W at the coincidence interface of Mo(110) with TiN(001), one solute atom per 0.84 nm², matched at 12:10 surface cells, rotated by 26.2°, TiN strained by -1.9% and -4.1% / DFT-r2SCAN (remark: not checked against measurements; an idealized interface, with no sites tried inside the TiN; the fracture surfaces are metastable) / E_seg^FS, solute from a bulk substitutional site in Mo to the Mo fracture surface (negative = binding): 0.01 eV